[r2SCAN] BaPd₂P₂ (space group P4/mmm, #123): bulk modulus B0 = 66 GPa
[r2SCAN] BaAl3Ge (space group I4mm): bulk modulus B0 = 54 GPa